Computed values

We ran r2SCAN on PdPtBi intermetallic (space group C2/m) and found that its imaginary part of the dielectric constant due to interband transitions at 3 eV is 12 and its imaginary part of the dielectric constant due to interband transitions at 5 eV is 7.1. We ran r2SCAN on BaZn3Sn3 (space group R-3m) and found that its NN Zn–Zn separation is 2.56 Å, its shortest Zn–Sn bond length is 2.80 Å and its shortest Ba–Zn bond length is 3.54 Å.